DFT results

| Formula | Space group | Method | Result |
|---|---|---|---|
| C2H8NCl | P21/m | r2SCAN+rVV10 | electron m* (∥ b) 0.60 m0; me* at 28° from a 0.86 m0; [101]-direction electron mass 1.6 m0 |
| WCa2O5 | Pnma | r2SCAN | electron m* (∥ b) 0.50 m0; electron effective mass along [100] 5.9 m0; electron effective mass along the c axis 8.1 m0 |
| NaTeO2Br | P21/m | r2SCAN | electron m* (∥ b) 0.46 m0; me* at 2° from c 2.5 m0; me* at 2° from the (100) plane normal 23 m0 |
| PaErCa2Sb4 | P2/m | r2SCAN+rVV10 | me* at 3° from [101] 0.33 m0; electron m* (∥ b) 0.35 m0; me* at 4° from [10−1] 1.8 m0 |
| CsBiCdCl6 | P312 | r2SCAN+rVV10 | effective mass of conduction electrons within the a–b plane 1.4 m0; electron effective mass along the c axis 2.2 m0 |
| Tb2PmLi3Se6 | C2/m | r2SCAN | electron m* (∥ b) 0.41 m0; electron effective mass along [100] 0.41 m0; electron effective mass perpendicular to the ab plane 0.52 m0 |
| ZnCs3Br5 | I4/mcm | r2SCAN+rVV10 | effective mass of conduction electrons within the a–b plane 0.44 m0; electron effective mass along the c axis 0.39 m0 |
| RhPdAgF6 | P4_2nm | r2SCAN | effective mass of conduction electrons within the a–b plane 7.5 m0; electron effective mass along the c axis 4.8 m0 |
| HgCs2SiTe4 | I-42m | r2SCAN+rVV10 | effective mass of conduction electrons within the a–b plane 0.39 m0; electron effective mass along the c axis 0.43 m0 |
| In9RbCs2 | I-4m2 | r2SCAN | effective mass of conduction electrons within the a–b plane 0.096 m0; electron effective mass along the c axis 0.36 m0 |
| PuYNa2O4 | P2/m | r2SCAN | electron m* (∥ b) 6.9 m0; electron effective mass along the c axis 8.7 m0 |
| LiY(CO3)2 | C2/c | r2SCAN | me* at 8° from the ab-plane normal 1.3 m0; electron m* (∥ b) 1.9 m0; me* at 8° from a 5.6 m0 |
| C5H3Ag2N3O5 | P2_1/c | r2SCAN+rVV10 | electron effective mass along [100] 18 m0 |
| BiCl2F | Immm | r2SCAN+rVV10 | electron effective mass along [100] 0.30 m0; electron m* (∥ b) 2.3 m0; electron effective mass along the c axis 3.5 m0 |
| ZnSbAsO6 | P-31c | r2SCAN | effective mass of conduction electrons within the a–b plane 0.26 m0; electron effective mass along the c axis 0.31 m0 |
| Sc2KF7 | Cmmm | r2SCAN | electron effective mass along the c axis 1.4 m0; electron m* (∥ b) 3.4 m0; electron effective mass along [100] 8.8 m0 |
| Ba3Na4P4 | Immm | r2SCAN+rVV10 | electron m* (∥ b) 0.27 m0; electron effective mass along [100] 0.58 m0; electron effective mass along the c axis 36 m0 |
| ZnGeSe2 | R3m | r2SCAN+rVV10 | effective mass of conduction electrons within the a–b plane 0.34 m0; electron effective mass along the c axis 0.24 m0 |
| MoYF6 | R-3 | r2SCAN+U | effective mass of conduction electrons within the a–b plane 4.9 m0; electron effective mass along the c axis 9.0 m0 |
| Yb2CaO4 | Pnma | r2SCAN | electron m* (∥ b) 11 m0 |
| MoNa3Br7 | Cm | r2SCAN+U+rVV10 | electron m* (∥ b) 6.1 m0; electron effective mass along [100] 9.0 m0 |
| Zn2(PO4)(OH) | Pnnm | r2SCAN | electron effective mass along the c axis 0.42 m0; electron m* (∥ b) 0.42 m0; electron effective mass along [100] 0.47 m0 |
| Sc7PtBr12 | R-3 | r2SCAN+rVV10 | effective mass of conduction electrons within the a–b plane 5.2 m0; electron effective mass along the c axis 2.3 m0 |
| Sr2GaAlTe5 | Cmc21 | r2SCAN+rVV10 | electron effective mass along [100] 0.14 m0; electron effective mass along the c axis 0.50 m0; electron m* (∥ b) 2.2 m0 |